Computed values

crystal  symmetry  system  theory  remark  result
A15 Mo₃Ge  Pm3̄n  Ge-site Nb (Nb_Ge), substitution level 1/8  PET-MAD-S 1.6 (machine-learned potential)  -  energy of substitution 1.05 eV
NiAs-type NbS  -  (101̄0) surface, 14.1 Å thick film  r²SCAN  -  surface energy σ 0.90 J/m2
Zr₆B₂CS₃  P1̄  S-site Br (Br_S) (site 1 of 2), substitution level 1/9  HSE12s  -  electronic DOS in a window of about ±0.4 eV centered on the Fermi energy 0.269 states/eV per atom
CoPtB2  C2/m  -  HSE06  -  atomic volume 9.1 Å³ per atom
Ti₂PtGe₂  P4/mbm  -  PBEsol+DMFT  -  calculated bandgap 0.00 eV
Au₃Sn₂Bi₂  C2/m  (110) surface, 8.1 Å thick film  r2SCAN+SOC  doubtful  electronic DOS in a window of about ±0.2 eV centered on the Fermi energy 0.425 states/eV per atom
ordered GaTe₀.₆₂₅S₀.₃₇₅  P3m1  S-site Se (Se_S) (site 2 of 3), substitution level 1/9  HSE06+D3(BJ)  -  calculated maximum bandgap in the neighbourhood of the Fermi energy 0.799 eV; calculated energy gap between occupied and unoccupied states 0.799 eV
Ti₅Ta₂Nb  Fmm2  neutral Ti-site vacancy (V_Ti) (site 1 of 3), 32-atom supercell  GGA-PBEsol  -  electronic DOS in a window of about ±0.4 eV centered on the Fermi energy 1.517 states/eV per atom
Ni₂Cu  I4₁/amd  (001) surface, 5.2 Å thick film  HSE06  doubtful  net magnetic moment μ 0.58 Bohr magnetons per atom
MgScNi  P4/mmm  (110) surface, 4.5 Å film  GGA-PBEsol  -  electronic DOS in a window of about ±0.2 eV centered on the Fermi energy 0.797 states/eV per atom
Mg₂Sc₂Ag₃  R3̄m  (101̄1) surface, 8.1 Å thick film  HSE06  doubtful: it includes the strain energy of another functional's geometry  surface energy σ 1.08 J/m2
Ba₂V₂Ni₂AsP₃  C2  -  SOGGA  -  net magnetic moment μ 0.20 Bohr magnetons per atom
La2Au3Al4Ge  P-4m2  neutral La interstitial, 30-atom cell  GGA-PBEsol  -  electronic DOS in a window of about ±0.4 eV centered on the Fermi energy 0.352 states/eV per atom
Hf₂Zr₂NbN₅  Imm2  (010) surface, 4.5 Å thick film  HSE06  -  calculated bandgap 0.00 eV
Ru₉Ir₅  P3m1  Ir-site Cu (Cu_Ir) (site 2 of 5), 20% Cu substitution  HSE12s  -  electronic DOS in a window of about ±0.4 eV centered on the Fermi energy 0.667 states/eV per atom
N₂S₃Cl₂  P2₁  nanosheet, 1L nanosheet  r2SCAN+D4  -  cleavage energy E_cl 0.24 J/m2
ordered Zr₃In₀.₇₅Ga₀.₂₅  P4/mmm  neutral Zr-on-In antisite (Zr_In) (site 1 of 2), supercell size: 32 atoms, reference: pure elements  GGA-PBEsol  -  defect formation enthalpy ΔH_f 1.80 eV
zincblende InAs  F4̄3m  In-site Zr (Zr_In), substitution level 1/27  optB88-vdW  doubtful: it includes the strain energy of another functional's geometry  energy of substitution -0.29 eV
AuPd₂InSn₂  -  (101̄0)-cut slab, thickness t ≈ 12 Å (ordered-cell indices), Bi substitution at the outermost Sn sites  vdW-DF2  -  E_vac − E_F 4.50 eV
Cd₄SnSe₅  I4/mmm  (100) surface, 8.0 Å thick film  r²SCAN  -  ionization potential 5.42 eV
V₃Mo₂  R3̄m  neutral vanadium-on-Mo antisite, Mo-rich limit, 35-atom supercell  HSE06  doubtful: it includes the strain energy of another functional's geometry  defect formation enthalpy ΔH_f 0.63 eV
Y₂Sc₅InN₈  P4/mmm  neutral Sc-site vacancy (V_Sc) (site 1 of 2), 32-atom supercell  LDA  doubtful: the moment doesn't fit the electron count, so bands are partly filled on this k-mesh  calculated maximum bandgap in the neighbourhood of the Fermi energy 0.410 eV; calculated energy gap between occupied and unoccupied states 0.000 eV
Y₄BSe₃  Cmmm  -  HSEsol  -  calculated bandgap 0.00 eV
Ta₄Ir₅Zn  P4/mmm  -  r2SCAN+rVV10  -  calculated bandgap 0.00 eV